At the PET-OMat-S (machine-learned potential) level, KN3 (R-3m) shows an elastic constant C44 of 2.89 GPa, a Poisson's ratio (Hill average) of 0.365, a longitudinal speed of sound in a polycrystal of 3.813 km/s, a transverse speed of sound in a polycrystal of 1.760 km/s and an elastic Debye temperature of 213.0 K.
According to EAM (force field), Mg3ZrCu4 (R-3m) has an elastic constant C44 of 25.10 GPa, a Poisson's ratio (Hill average) of 0.367, a longitudinal speed of sound in a polycrystal of 4.838 km/s, a transverse speed of sound in a polycrystal of 2.216 km/s and an elastic Debye temperature of 288.7 K.
At the MACE-MPA-0 (machine-learned potential) level, K5AuO2Te (P4/mmm) shows an elastic constant C44 of 8.50 GPa, a Poisson's ratio (Hill average) of 0.283, a longitudinal speed of sound in a polycrystal of 3.442 km/s, a transverse speed of sound in a polycrystal of 1.893 km/s and an elastic Debye temperature of 200.6 K.
According to MEAM (force field), MnFe5Ni4 (P4/mmm) has an elastic constant C44 of 77.46 GPa and a Poisson's ratio (Hill average) of 0.340.
At the PET-OMAD-S+D3(BJ) (machine-learned potential) level, CsSrBiBr6 (P312) (remark: doubtful: it relaxed to a cell whose proportions differ from the given one's by over 8%) shows an elastic constant C44 of 4.26 GPa, a Poisson's ratio (Hill average) of 0.401, a longitudinal speed of sound in a polycrystal of 2.027 km/s, a transverse speed of sound in a polycrystal of 0.824 km/s and an elastic Debye temperature of 81.75 K.
At the MACE-MPA-0 (machine-learned potential) level, ordered Mg0.2Cd0.4Hg0.4Se (I-4m2) shows an elastic constant C44 of 20.52 GPa, a Poisson's ratio (Hill average) of 0.344, a longitudinal speed of sound in a polycrystal of 3.144 km/s, a transverse speed of sound in a polycrystal of 1.532 km/s and an elastic Debye temperature of 164.9 K.
At the MACE-MPA-0 (machine-learned potential) level, Ni2CuAl4 (R-3m) shows an elastic constant C44 of 60.90 GPa, a Poisson's ratio (Hill average) of 0.286, a longitudinal speed of sound in a polycrystal of 6.623 km/s, a transverse speed of sound in a polycrystal of 3.627 km/s and an elastic Debye temperature of 506.2 K.
According to MACE-MPA-0 (machine-learned potential), Ba4SbTe2Cl (I4/mmm) has an elastic constant C44 of 10.77 GPa, a Poisson's ratio (Hill average) of 0.238, a longitudinal speed of sound in a polycrystal of 3.173 km/s, a transverse speed of sound in a polycrystal of 1.861 km/s and an elastic Debye temperature of 175.2 K.
According to PET-OMat-S (machine-learned potential), V4Cr2Mn3 (P-3m1) has an elastic constant C44 of 119.7 GPa, a Poisson's ratio (Hill average) of 0.298, a longitudinal speed of sound in a polycrystal of 6.854 km/s, a transverse speed of sound in a polycrystal of 3.676 km/s and an elastic Debye temperature of 534.9 K.
At the EAM (force field) level, Ta4Pt (I4/m) shows an elastic constant C44 of 80.94 GPa, a Poisson's ratio (Hill average) of 0.356, a longitudinal speed of sound in a polycrystal of 3.961 km/s, a transverse speed of sound in a polycrystal of 1.871 km/s and an elastic Debye temperature of 240.1 K.
According to PET-OMat-S (machine-learned potential), ordered Hg0.25Zn0.75S0.75Te0.25 (P3m1) has an elastic constant C44 of 19.87 GPa, a Poisson's ratio (Hill average) of 0.315, a longitudinal speed of sound in a polycrystal of 3.967 km/s, a transverse speed of sound in a polycrystal of 2.061 km/s and an elastic Debye temperature of 237.7 K.
According to SevenNet-l3i5 (machine-learned potential), Ti3Pd3Ge2Si (P-62m) has an elastic constant C44 of 62.05 GPa, a Poisson's ratio (Hill average) of 0.344, a longitudinal speed of sound in a polycrystal of 5.330 km/s, a transverse speed of sound in a polycrystal of 2.599 km/s and an elastic Debye temperature of 348.6 K.
At the MACE-MPA-0 (machine-learned potential) level, Sc4RuCo (I422) shows an elastic constant C44 of 15.63 GPa, a Poisson's ratio (Hill average) of 0.347, a longitudinal speed of sound in a polycrystal of 4.783 km/s, a transverse speed of sound in a polycrystal of 2.313 km/s and an elastic Debye temperature of 290.4 K.
According to DFT-r2SCAN, Fe3Si (Fm-3m) (remark: doubtful) has an elastic constant C44 of 133.5 GPa, a Poisson's ratio (Hill average) of 0.365, a longitudinal speed of sound in a polycrystal of 5.861 km/s, a transverse speed of sound in a polycrystal of 2.702 km/s and an elastic Debye temperature of 406.2 K. When it is measured, the C44 is 135 GPa (single crystal, 293 K, ultrasonic) and the Debye temperature is 435 K.
At the PET-OMAD-S (machine-learned potential) level, Ca2Au4AgGa3 (P-4m2) shows an elastic constant C44 of 16.17 GPa and a Poisson's ratio (Hill average) of 0.418.
At the MACE-MPA-0 (machine-learned potential) level, NiCuAl4 (P-3m1) shows an elastic constant C44 of 40.47 GPa, a Poisson's ratio (Hill average) of 0.345, a longitudinal speed of sound in a polycrystal of 5.651 km/s, a transverse speed of sound in a polycrystal of 2.748 km/s and an elastic Debye temperature of 379.0 K.